DFT results

Hf(CH3)2(NH3)Cp2 adsorbed on Hf/N-terminated HfN(100) by rev-vdW-DF2 (remark: an adsorbate's ring lies on the surface, and has nearly left its metal) → shortest bond from adsorbate Hf to surface N 2.15 Å, shortest bond from adsorbate Hf to surface Hf 3.08 Å, shortest bond from adsorbate C to surface Hf 2.35 Å, shortest bond from adsorbate H to surface Hf 2.31 Å, longest Hf-C bond length within the adsorbate 2.62 Å, longest C-C bond length within the adsorbate 1.50 Å